First-principles data

When the etch step (*O)2Si(OH)2 + H2O(g) → (*O)Si(OH)3 + *OH (H2O breaking the Si-O back bond, with a neighbouring group of the surface as the proton's relay) on amorphous SiO2 surface with an OH density of 4.1 nm⁻² (initial d(Si–O) = 1.60, 1.63, 1.64, 1.64 Å at one Si site, 1.45 nm² supercell) is calculated with r²SCAN+rVV10 (remark: one patch of a glass that a learned potential made; one site of one small amorphous model; the surface is metastable, as it has a lower form), the r(Si-O) at the TS, bond formed is 1.69 Å, the O-H distance at the transition state (a bond that the reaction forms, shorter of two) is 1.09 Å, the O-H distance at the transition state (a bond that the reaction forms, longer of two) is 1.92 Å, the O–H distance at the saddle point, shorter of two bonds broken by the reaction is 1.01 Å, the O-H distance at the transition state, a bond that the reaction breaks, longer of two is 1.39 Å and the Si-O separation at the saddle point (bond broken in the reaction) is 3.35 Å.
When the etch step (*Si)(*SiF)2SiF + H2O(g) → (*Si)(*SiF)SiF(OH) + *SiHF (H2O breaking the Si-Si chain bond) on Si(110), with one F on each top Si atom (1.25 nm² cell) is calculated with r²SCAN+rVV10, the Si-O distance at the transition state (a bond that the reaction forms) is 1.67 Å, the Si-H distance at the transition state (a bond that the reaction forms) is 1.74 Å, the scissile O–H bond length in the transition structure is 2.19 Å, the scissile Si–Si bond length in the transition-state geometry is 2.54 Å and the lower-bound value of the transition structure's imaginary frequency is 1315 cm^-1.